First-principles data

Compound; Symmetry; System; Functional; Remark; Ca off-site displacement Δr [Å]
carbon; Fd-3m; Ca_C, +2 charge state with 2 unpaired e⁻; r²SCAN; rough, as its spin state depends on the k-points; 0.04